First-principles data

Y<sub>4</sub>Hf<sub>3</sub>O<sub>12</sub> (#2) by GGA-PBE → magnetic moment per atom 0.00 μB/atom
ZrFe<sub>2</sub>Co<sub>3</sub> (#191) by r²SCAN → magnetic moment per atom 1.55 μB/atom
CaAgVO<sub>4</sub> (#74) by r²SCAN+U → magnetic moment per atom 0.00 μB/atom
Sc<sub>4</sub>Ta<sub>3</sub>N<sub>5</sub> (#164) by GGA-PBEsol → magnetic moment per atom 0.00 μB/atom
SrCu<sub>4</sub>As<sub>2</sub> (#166) by LDA → magnetic moment per atom 0.00 μB/atom
copper thiochromite (#11) by GGA-PBE → magnetic moment per atom 0.71 μB/atom [experiment: CuCr2S4 (spinel, Fd-3m): saturation moment per atom = 0.654 μB (4 K)]
Li2BeP4O12 (P-421c) by HSE06 → magnetic moment per atom 0.00 μB/atom
zinc telluride by GGA-PBE → magnetic moment per atom 0.00 μB/atom
Al<sub>2</sub>(BO<sub>3</sub>)F<sub>3</sub> (#155) by r²SCAN+rVV10 → magnetic moment per atom 0.00 μB/atom
Ba<sub>2</sub>NiFeO<sub>6</sub> (#166) by r²SCAN (remark: the magnetic order is undecided) → magnetic moment per atom 0.40 μB/atom
YFe<sub>3</sub>Co<sub>2</sub> (#191) by r²SCAN → magnetic moment per atom 1.80 μB/atom
lithium indium diselenide (#33) by r²SCAN+rVV10 → magnetic moment per atom 0.00 μB/atom
NdAuSb2 (P4/nmm) by r²SCAN+rVV10 (remark: 4f moments left out) → magnetic moment per atom 0.00 μB/atom
lead metagermanate (#13) by r²SCAN → magnetic moment per atom 0.00 μB/atom
HfMnFeAl (#216) by r²SCAN (remark: the magnetic order is undecided) → magnetic moment per atom 1.01 μB/atom
Mg(OH)<sub>2</sub>·H<sub>2</sub>O (#8) by vdW-DF-cx → magnetic moment per atom 0.00 μB/atom